Calculated properties

## F8NiY2 (No. 12), (110) surface plane, 11.0 Å thick film
DFT-LDA results
calculated band gap: 0.96 eV

## Au3Pt, (11-20)-oriented slab, t_film ≈ 7 Å, surface ∥ parent {110}_cubic
HSE06 hybrid DFT results
calculated band gap: 0.00 eV

## Ge2Rh2Tb (No. 139)
PBEsol+SOC results
calculated band gap: 0.00 eV

## BaSrRhGe (R3m), (11-20) surface, 6.5 Å film
HSE06 hybrid DFT results
calculated band gap: 0.00 eV

## Sc4InC2S (P-6m2), (11-20) surface, 6.7 Å film
HSE06 hybrid DFT results
calculated band gap: 0.00 eV

## CN4Sc5 (No. 87), (001) surface plane, 9.0 Å thick film
rev-vdW-DF2 results
calculated band gap: 0.00 eV

## BaBiCu (No. 187), (11-20) surface plane, 6.9 Å thick film
HSE06 hybrid DFT results
calculated band gap: 0.39 eV

## BaPdSi3 (I4mm), (100) surface, 8.7 Å film
HSE06 hybrid DFT results
calculated band gap: 0.00 eV

## HfLi2Na2O4 (No. 2)
vdW-DF-C09 results
calculated band gap: 3.36 eV

## C3Hf2Ta2 (No. 12)
SCAN+rVV10 results
calculated band gap: 0.00 eV

## TiMo3Ge8 (Pm)
rVV10 results
calculated band gap: 0.00 eV

## B6HfV2 (No. 191)
DFT-LDA results
calculated band gap: 0.00 eV